First-principles data

Ag2CdGeSe4 in Pna2_1 by r2SCAN -> bulk modulus B_0 50 GPa
Sr2Cu3O5 in Immm by r²SCAN+U -> cell volume per atom 12 A^3/atom
Ag5Al3 in Amm2 by r2SCAN -> total magnetic moment per atom 0.0 μB per atom
LiCaSb in Pnma by r²SCANh (remark: without LO-TO splitting) -> ω_max(Γ) 363 cm⁻¹
Ba(ClO3)2 in Fdd2 by r²SCANh -> calculated smallest valence-to-conduction band separation at the same k-point 7.02 eV, calculated band-gap energy (incl. SOC) 6.91 eV, crystallographic density D_x 3.32 g/cc, decomposition energy ΔE_d (compound minus competing phases) 162 meV per atom
La3In5O12 in Ia-3d by r²SCAN+rVV10 -> total magnetic moment per atom 0.0 μB per atom
FeNbTe3 in P2_1/m by r2SCAN -> modulus of rigidity (G) 15 GPa, Young's modulus 36 GPa
YNiC2 in Amm2 by r2SCAN -> r2SCAN pairing gap variation over the Fermi surface, with spin-orbit correction if any 40 %, clean-limit London penetration depth (r2SCAN, with any spin-orbit correction) 76 nm, clean-limit coherence length (r2SCAN, with any SOC correction) 184 nm, λ_ep⟨(ħω)²⟩ in r²SCAN, including any correction for spin–orbit coupling 981 meV², logarithmic average phonon frequency ω_log in r2SCAN, including any spin-orbit correction 24.6 meV
Y5CdTe4(1 1 0) surface in I4/m by r²SCAN+rVV10 -> E_surf 0.8 J/m^2
K2Sb4O11 in C2/m by HSE06 -> calculated smallest valence-to-conduction band separation at the same k-point 4.01 eV, crystallographic density D_x 4.65 g/cc, decomposition energy ΔE_d (compound minus competing phases) -12 meV per atom
Ti4GeC3 MAX phase by r2SCAN -> cell volume per atom 12 A^3/atom
RaSrMgP2 in Cmc2_1 by TASK -> calculated energy difference ΔE_g between the smallest direct and fundamental band gaps in TASK 0.20 eV
Ga3O3(PO4) in R3m by HSE06 -> calculated smallest valence-to-conduction band separation at the same k-point 5.51 eV
PaSc3Os4 in P4/mmm by r2SCAN -> cell volume per atom 17 A^3/atom
Ra3Cr2Se6 in R-3c by r2SCAN -> enthalpy of formation -1.6 eV atom⁻¹
Y2MnFeO6 in P21/c by r²SCAN+U (remark: without scattering by spins) -> BTE-calculated LTC along the a axis at 300 K using r2SCAN+U 4.31 W/(m K), b-axis κ_L at 300 K from the phonon BTE with r2SCAN+U 3.55 W/(m K), κ_L along c at 300 K (r2SCAN+U, phonon BTE) 5.14 W/(m K), largest eigenvalue of κ_lat (r2SCAN+U, phonon BTE, T = 300 K) 5.24 W/(m K), κ_l,avg (300 K, isotopically pure, BTE, r²SCAN+U) 4.34 W/(m K)
FeCo7 in Im-3m by r2SCAN -> cell volume per atom 11 A^3/atom
Ca2Ge3O8 in C2/m by r2SCAN -> cell volume per atom 12 A^3/atom
LaCrTeO6 in P-31c by r²SCAN+U -> bulk modulus B_0 147 GPa
orthorhombic LaGaO3 in Pnma by r2SCAN -> lattice thermal conductivity along the a axis at 300 K from the Boltzmann transport equation with r2SCAN 4.97 W/(m K), BTE-calculated b-direction phonon thermal conductivity κ_ph at 300 K in r2SCAN 3.94 W/(m K), r2SCAN BTE lattice thermal conductivity along c at 300 K 5.42 W/(m K), MFP below which phonons contribute 50% of κ_lat at 300 K (r²SCAN, BTE) 27.5 nm, isotopically pure average lattice thermal conductivity at 300 K (r2SCAN, BTE) 4.79 W/(m K), 4-phonon to total scattering rate ratio for heat-carrying modes (phonon BTE, r2SCAN, 300 K) 8.3 %
CdBe4Te5 in I-4m2 by perturbation theory (r²SCAN) -> clamped-ion permittivity ε_∞ used for AMSET transport calculations 7.1
MgHgTe2 in I-42d by r2SCAN -> enthalpy of formation -0.6 eV atom⁻¹
MgSb2O6 in P42/mnm, temperature: 300, mass of: Mg, mass: 121.8 by Boltzmann equation in r²SCAN, with Mg's mass set to 121.8 -> r2SCAN Boltzmann-transport lattice thermal conductivity κ_lat at 300 K, averaged over x, y and z, with the mass of one element artificially changed 26.17 W/(m K), largest principal value of the r2SCAN BTE lattice thermal conductivity tensor at 300 K with the mass of one element artificially altered 27.91 W/(m K), smallest principal component of the lattice thermal conductivity tensor at 300 K from the Boltzmann transport equation with r²SCAN and a modified mass for one element 25.30 W/(m K), ratio of maximum to minimum directional lattice thermal conductivity at 300 K from the Boltzmann transport equation with r2SCAN and an altered atomic mass for one element 1.10, orientationally averaged lattice thermal conductivity κ_l at 300 K with monoisotopic elements and mass substitution on one species (Peierls–Boltzmann equation, r2SCAN) 27.99 W/(m K), mean relative phonon linewidth at 300 K (BTE, r2SCAN, one element's mass changed) 0.67 %
Ti3PbN in Cmcm by r²SCAN, with independent particles -> film extinction coefficient at 365 nm 2.48, n_film(365 nm) 2.65